Computed values

Task: estimate the RPBE on r2SCAN+rVV10 geometries result for single Cd atom on suspended single-layer GaSe with one V_Se in the top face (remark: the same calculation in r2SCAN+rVV10 missed its lab check).
Answer: energy relative to the free atom (at the transition state for passing through) 1.73 eV and energy relative to an adatom on the pristine sheet (at the transition state for passing through) 1.58 eV

Task: estimate the r2SCAN+rVV10 result for single Zr atom on free-standing ML 1T-PtS₂ with a top-bottom S vacancy pair at the shortest possible separation (remark: this method missed its lab check; may not be converged; the empty opening is metastable).
Answer: energy relative to the free atom (at the transition state for passing through) -7.24 eV, energy relative to bulk Zr (at the transition state for passing through) -1.29 eV and energy relative to an adatom on the pristine sheet (at the transition state for passing through) -1.77 eV